Computed values

HSE12s+SOC gives Zr2SSeTe2 [P3m1] a density of states within about 0.2 eV of the Fermi level of 0.211 states/eV per atom. v2-sregTM predicts that Ag5Al [P4/mmm] (+1.5% uniaxial strain along [100], other dimensions held) has a density of states within about 0.2 eV of the Fermi level of 0.289 states/eV per atom. HISS+SOC gives Ga₄PtZn₃ [No. 123] a density of states within about 0.2 eV of the Fermi level of 0.307 states/eV per atom. r2SCAN meta-GGA predicts that ZnLu₂C [No. 194] (lattice fixed to that of Sc₂ZnC) has a density of states within about 0.2 eV of the Fermi level of 0.792 states/eV per atom. GGA-PBEsol gives infinite-layer NiLaO₂ (under biaxial strain of -2.4% in the (001) plane, other dimensions fixed) a density of states within about 0.2 eV of the Fermi level of 0.312 states/eV per atom, a mean Fermi velocity of 5.103 10⁵ m/s, a largest spin moment on one atom of 0.061 μB, an energy relative to the unstrained cell of 23.80 meV/atom and a mean in-plane stress, positive in tension of -12.91 GPa. HSE12s gives Zn₃Pt [No. 25] a density of states within about 0.2 eV of the Fermi level of 0.245 states/eV per atom, a mean Fermi velocity of 11.30 10⁵ m/s, a shear modulus (Hill average) of 51.74 GPa, a Young's modulus (Hill average) of 136.8 GPa, a Poisson's ratio (Hill average) of 0.322 and a longitudinal speed of sound in a polycrystal of 4.192 km/s. HSE06 hybrid DFT gives D022 InPd₃ (+0.75% [110] uniaxial strain) a density of states within about 0.2 eV of the Fermi level of 0.270 states/eV per atom, a mean Fermi velocity of 9.405 10⁵ m/s, an energy relative to the unstrained cell of 0.258 meV/atom and a uniaxial stress, positive in tension of 0.689 GPa. rVV10 predicts that Zr₃S₃Se₂Te [No. 8] has a density of states within about 0.2 eV of the Fermi level of 0.125 states/eV per atom. GGA-PBEsol predicts that Ta4GaInC2 [P-6m2] (on the lattice of Ta4GaAlC2) has a density of states within about 0.2 eV of the Fermi level of 0.377 states/eV per atom. HISS predicts that Ir₂Ti [No. 65] has a density of states within about 0.2 eV of the Fermi level of 0.390 states/eV per atom. optB86b-vdW gives AlSc₃N [No. 65] a density of states within about 0.2 eV of the Fermi level of 0.561 states/eV per atom. HSE06 hybrid DFT predicts that Nb₃TaCN [No. 8] (lattice fixed to that of TaMo₃CN) has a density of states within about 0.2 eV of the Fermi level of 0.466 states/eV per atom. DFT-LDA gives MnTiSb [No. 129] a density of states within about 0.2 eV of the Fermi level of 0.550 states/eV per atom. GGA-PBEsol gives SnAlAgSc [No. 47] (lattice fixed to that of ScAgGaSn) a density of states within about 0.2 eV of the Fermi level of 0.344 states/eV per atom, a mean Fermi velocity of 7.195 10⁵ m/s, a Drude plasma energy (mean over directions) of 5.300 eV and a resistivity times mean free path, ρλ (mean over directions) of 14.05 10⁻¹⁶ Ω m². r2SCAN meta-GGA predicts that SnRhCo₂Y₂ [No. 12] (lattice fixed to that of Y₂Co₂RhGe) has a density of states within about 0.2 eV of the Fermi level of 0.791 states/eV per atom. r2SCAN+SOC gives L12 Pt₃Zr [No. 221] a density of states within about 0.2 eV of the Fermi level of 0.150 states/eV per atom.